[r2SCAN+rVV10 shifted to the HSE06 gap] GeSiF6 (Fmmm): E_onset (direct absorption, α = 1/μm) = 6.37 eV, calculated offset of the absorption onset above the band gap = 0.45 eV, E_onset (direct absorption, α = 10/μm) = 6.37 eV, 589 nm absorption coefficient due to k-conserving transitions = 0.00 per μm, ideal PCE at 0.5 μm absorber thickness (direct transitions only) = 0.0 %
[r2SCAN shifted to the HSE06 gap] MgS (Pmmn): E_onset (direct absorption, α = 1/μm) = 4.54 eV, calculated offset of the absorption onset above the band gap = 0.10 eV, E_onset (direct absorption, α = 10/μm) = 5.34 eV, 589 nm absorption coefficient due to k-conserving transitions = 0.00 per μm, ideal PCE at 0.5 μm absorber thickness (direct transitions only) = 0.0 %
[r2SCAN shifted to the HSE06 gap+SOC] Rb₂TlCaBr₅ (P4/mmm): E_onset (direct absorption, α = 1/μm) = 3.84 eV, calculated offset of the absorption onset above the band gap = 0.00 eV, E_onset (direct absorption, α = 10/μm) = 4.23 eV, 589 nm absorption coefficient due to k-conserving transitions = 0.00 per μm, ideal PCE at 0.5 μm absorber thickness (direct transitions only) = 0.2 %
[r2SCAN+rVV10 shifted to the HSE06 gap] C₁₀H₁₀N₄O₃ (C2): E_onset (direct absorption, α = 1/μm) = 3.55 eV, calculated offset of the absorption onset above the band gap = 0.12 eV, E_onset (direct absorption, α = 10/μm) = 3.63 eV, 589 nm absorption coefficient due to k-conserving transitions = 0.00 per μm, ideal PCE at 0.5 μm absorber thickness (direct transitions only) = 1.0 %
[r2SCAN shifted to the HSE06 gap] La₂H₄S (R-3m): E_onset (direct absorption, α = 1/μm) = 3.16 eV, calculated offset of the absorption onset above the band gap = 0.36 eV, E_onset (direct absorption, α = 10/μm) = 3.85 eV, 589 nm absorption coefficient due to k-conserving transitions = 0.00 per μm, ideal PCE at 0.5 μm absorber thickness (direct transitions only) = 3.6 %
[r2SCAN+rVV10 shifted to the HSE06 gap] LiH₂PO₂ (C2/m): E_onset (direct absorption, α = 1/μm) = 7.14 eV, calculated offset of the absorption onset above the band gap = 0.39 eV, E_onset (direct absorption, α = 10/μm) = 7.51 eV, 589 nm absorption coefficient due to k-conserving transitions = 0.00 per μm, ideal PCE at 0.5 μm absorber thickness (direct transitions only) = 0.0 %
[r2SCAN+U+rVV10 shifted to the HSE06 gap] K₂LiCoCl₆ (P-3m1): E_onset (direct absorption, α = 1/μm) = 3.76 eV, calculated offset of the absorption onset above the band gap = 0.49 eV, E_onset (direct absorption, α = 10/μm) = 3.81 eV, 589 nm absorption coefficient due to k-conserving transitions = 0.00 per μm, ideal PCE at 0.5 μm absorber thickness (direct transitions only) = 0.4 %
[r2SCAN+rVV10 shifted to the HSE06 gap] Rb₃Tl₃CaBr₈ (R-3m): E_onset (direct absorption, α = 1/μm) = 4.67 eV, calculated offset of the absorption onset above the band gap = 0.30 eV, E_onset (direct absorption, α = 10/μm) = 5.11 eV, 589 nm absorption coefficient due to k-conserving transitions = 0.00 per μm, ideal PCE at 0.5 μm absorber thickness (direct transitions only) = 0.0 %
[r2SCAN+U+rVV10 shifted to the HSE06 gap] FeBAs2O6 (C2/c): E_onset (direct absorption, α = 1/μm) = 3.26 eV, calculated offset of the absorption onset above the band gap = 0.09 eV, E_onset (direct absorption, α = 10/μm) = 4.11 eV, 589 nm absorption coefficient due to k-conserving transitions = 0.00 per μm, ideal PCE at 0.5 μm absorber thickness (direct transitions only) = 2.3 %
[r2SCAN shifted to the HSE06 gap] LiScGeO4 (Pnma): E_onset (direct absorption, α = 1/μm) = 6.14 eV, calculated offset of the absorption onset above the band gap = 0.18 eV, E_onset (direct absorption, α = 10/μm) = 6.58 eV, 589 nm absorption coefficient due to k-conserving transitions = 0.00 per μm, ideal PCE at 0.5 μm absorber thickness (direct transitions only) = 0.0 %
[r2SCAN+rVV10 shifted to the HSE06 gap] C10H12N2O8S2 (P-1): E_onset (direct absorption, α = 1/μm) = 5.26 eV, calculated offset of the absorption onset above the band gap = 0.20 eV, E_onset (direct absorption, α = 10/μm) = 5.60 eV, 589 nm absorption coefficient due to k-conserving transitions = 0.00 per μm, ideal PCE at 0.5 μm absorber thickness (direct transitions only) = 0.0 %
[r2SCAN+rVV10 shifted to the HSE06 gap] C₁₀H₁₆ClNO₄ (P2₁/m): E_onset (direct absorption, α = 1/μm) = 5.29 eV, calculated offset of the absorption onset above the band gap = 0.10 eV, E_onset (direct absorption, α = 10/μm) = 5.34 eV, 589 nm absorption coefficient due to k-conserving transitions = 0.00 per μm, ideal PCE at 0.5 μm absorber thickness (direct transitions only) = 0.0 %
[r2SCAN+U+rVV10 shifted to the HSE06 gap] KCoRhCl₆ (C2): E_onset (direct absorption, α = 1/μm) = 3.57 eV, calculated offset of the absorption onset above the band gap = 0.14 eV, E_onset (direct absorption, α = 10/μm) = 3.65 eV, 589 nm absorption coefficient due to k-conserving transitions = 0.00 per μm, ideal PCE at 0.5 μm absorber thickness (direct transitions only) = 1.0 %
[r2SCAN shifted to the HSE06 gap+SOC] BaAc₂PtO₅ (P4/mbm): E_onset (direct absorption, α = 1/μm) = 3.66 eV, calculated offset of the absorption onset above the band gap = 0.20 eV, E_onset (direct absorption, α = 10/μm) = 4.09 eV, 589 nm absorption coefficient due to k-conserving transitions = 0.00 per μm, ideal PCE at 0.5 μm absorber thickness (direct transitions only) = 0.6 %
[r2SCAN shifted to the HSE06 gap] Na2NbO2(AsO4) (C2/c): E_onset (direct absorption, α = 1/μm) = 5.14 eV, calculated offset of the absorption onset above the band gap = 0.14 eV, E_onset (direct absorption, α = 10/μm) = 5.53 eV, 589 nm absorption coefficient due to k-conserving transitions = 0.00 per μm, ideal PCE at 0.5 μm absorber thickness (direct transitions only) = 0.0 %
[r2SCAN+U shifted to the HSE06 gap] LiMn(CO₃)(SO₄) (P2₁): E_onset (direct absorption, α = 1/μm) = 3.45 eV, calculated offset of the absorption onset above the band gap = 0.03 eV, E_onset (direct absorption, α = 10/μm) = 4.02 eV, 589 nm absorption coefficient due to k-conserving transitions = 0.00 per μm, ideal PCE at 0.5 μm absorber thickness (direct transitions only) = 0.9 %
[r2SCAN+rVV10 shifted to the HSE06 gap] C10H18CdO9 (C2/c): E_onset (direct absorption, α = 1/μm) = 5.16 eV, calculated offset of the absorption onset above the band gap = 0.04 eV, E_onset (direct absorption, α = 10/μm) = 5.22 eV, 589 nm absorption coefficient due to k-conserving transitions = 0.00 per μm, ideal PCE at 0.5 μm absorber thickness (direct transitions only) = 0.0 %
[r2SCAN+rVV10 shifted to the HSE06 gap] PtO₂ (R-3m): E_onset (direct absorption, α = 1/μm) = 3.62 eV, calculated offset of the absorption onset above the band gap = 0.49 eV, E_onset (direct absorption, α = 10/μm) = 3.98 eV, 589 nm absorption coefficient due to k-conserving transitions = 0.00 per μm, ideal PCE at 0.5 μm absorber thickness (direct transitions only) = 0.7 %
[r2SCAN+U shifted to the HSE06 gap] Na2Fe(PO4)F (Pbcn): E_onset (direct absorption, α = 1/μm) = 3.84 eV, calculated offset of the absorption onset above the band gap = 0.16 eV, E_onset (direct absorption, α = 10/μm) = 7.24 eV, 589 nm absorption coefficient due to k-conserving transitions = 0.00 per μm, ideal PCE at 0.5 μm absorber thickness (direct transitions only) = 0.2 %
[r2SCAN+rVV10 shifted to the HSE06 gap] Cs₂RbYBr₆ (P2₁/c): E_onset (direct absorption, α = 1/μm) = 5.86 eV, calculated offset of the absorption onset above the band gap = 0.08 eV, E_onset (direct absorption, α = 10/μm) = 5.99 eV, 589 nm absorption coefficient due to k-conserving transitions = 0.00 per μm, ideal PCE at 0.5 μm absorber thickness (direct transitions only) = 0.0 %
[r2SCAN+rVV10 shifted to the HSE06 gap] TbTmS₂Cl₂ (Pmm2) (remark: 4f levels left out): E_onset (direct absorption, α = 1/μm) = 4.38 eV, calculated offset of the absorption onset above the band gap = 0.58 eV, E_onset (direct absorption, α = 10/μm) = 4.45 eV, 589 nm absorption coefficient due to k-conserving transitions = 0.00 per μm, ideal PCE at 0.5 μm absorber thickness (direct transitions only) = 0.0 %
[r2SCAN+rVV10 shifted to the HSE06 gap] LuBi₃O₄Cl₄ (Amm2): E_onset (direct absorption, α = 1/μm) = 4.30 eV, calculated offset of the absorption onset above the band gap = 0.45 eV, E_onset (direct absorption, α = 10/μm) = 5.19 eV, 589 nm absorption coefficient due to k-conserving transitions = 0.00 per μm, ideal PCE at 0.5 μm absorber thickness (direct transitions only) = 0.0 %
[r2SCAN+rVV10 shifted to the HSE06 gap] OsO₄ (I-42m): E_onset (direct absorption, α = 1/μm) = 4.77 eV, calculated offset of the absorption onset above the band gap = 0.25 eV, E_onset (direct absorption, α = 10/μm) = 4.89 eV, 589 nm absorption coefficient due to k-conserving transitions = 0.00 per μm, ideal PCE at 0.5 μm absorber thickness (direct transitions only) = 0.0 %
[r2SCAN shifted to the HSE06 gap] Sr₂CuWO₆ (C2/m): E_onset (direct absorption, α = 1/μm) = 3.90 eV, calculated offset of the absorption onset above the band gap = 0.04 eV, E_onset (direct absorption, α = 10/μm) = 4.45 eV, 589 nm absorption coefficient due to k-conserving transitions = 0.00 per μm, ideal PCE at 0.5 μm absorber thickness (direct transitions only) = 0.1 %
[r2SCAN shifted to the HSE06 gap] Mg₂GeS₄ (I-42m): E_onset (direct absorption, α = 1/μm) = 4.43 eV, calculated offset of the absorption onset above the band gap = 0.38 eV, E_onset (direct absorption, α = 10/μm) = 4.51 eV, 589 nm absorption coefficient due to k-conserving transitions = 0.00 per μm, ideal PCE at 0.5 μm absorber thickness (direct transitions only) = 0.0 %
[r2SCAN shifted to the HSE06 gap] Ca₃Zn(SeO₃)₄ (I4₁/a): E_onset (direct absorption, α = 1/μm) = 5.95 eV, calculated offset of the absorption onset above the band gap = 0.15 eV, E_onset (direct absorption, α = 10/μm) = 6.03 eV, 589 nm absorption coefficient due to k-conserving transitions = 0.00 per μm, ideal PCE at 0.5 μm absorber thickness (direct transitions only) = 0.0 %
[r2SCAN+rVV10 shifted to the HSE06 gap] C₈H₁₅Cl₃HgN₂ (Cc): E_onset (direct absorption, α = 1/μm) = 4.49 eV, calculated offset of the absorption onset above the band gap = 0.02 eV, E_onset (direct absorption, α = 10/μm) = 4.85 eV, 589 nm absorption coefficient due to k-conserving transitions = 0.00 per μm, ideal PCE at 0.5 μm absorber thickness (direct transitions only) = 0.0 %
[r2SCAN shifted to the HSE06 gap] SrNd₂Al₂O₇ (I4/mmm) (remark: 4f levels left out): E_onset (direct absorption, α = 1/μm) = 6.11 eV, calculated offset of the absorption onset above the band gap = 1.38 eV, E_onset (direct absorption, α = 10/μm) = 6.80 eV, 589 nm absorption coefficient due to k-conserving transitions = 0.00 per μm, ideal PCE at 0.5 μm absorber thickness (direct transitions only) = 0.0 %
[r2SCAN shifted to the HSE06 gap] GdLu(PO₄)₂ (I-4m2): E_onset (direct absorption, α = 1/μm) = 7.92 eV, calculated offset of the absorption onset above the band gap = 0.05 eV, E_onset (direct absorption, α = 10/μm) = 9.38 eV, 589 nm absorption coefficient due to k-conserving transitions = 0.00 per μm, ideal PCE at 0.5 μm absorber thickness (direct transitions only) = 0.0 %
[r2SCAN+rVV10 shifted to the HSE06 gap] Cs₃BaSr₂Cl₉ (P-3m1): E_onset (direct absorption, α = 1/μm) = 6.43 eV, calculated offset of the absorption onset above the band gap = 0.21 eV, E_onset (direct absorption, α = 10/μm) = 7.28 eV, 589 nm absorption coefficient due to k-conserving transitions = 0.00 per μm, ideal PCE at 0.5 μm absorber thickness (direct transitions only) = 0.0 %
[r2SCAN+U shifted to the HSE06 gap] CoCr(BO3)2 (R-3): E_onset (direct absorption, α = 1/μm) = 3.73 eV, calculated offset of the absorption onset above the band gap = 0.17 eV, E_onset (direct absorption, α = 10/μm) = 4.03 eV, 589 nm absorption coefficient due to k-conserving transitions = 0.00 per μm, ideal PCE at 0.5 μm absorber thickness (direct transitions only) = 0.5 %
[r2SCAN shifted to the HSE06 gap] KPuSn2F8 (P-1): E_onset (direct absorption, α = 1/μm) = 5.99 eV, calculated offset of the absorption onset above the band gap = 2.35 eV, E_onset (direct absorption, α = 10/μm) = 6.76 eV, 589 nm absorption coefficient due to k-conserving transitions = 0.00 per μm, ideal PCE at 0.5 μm absorber thickness (direct transitions only) = 0.0 %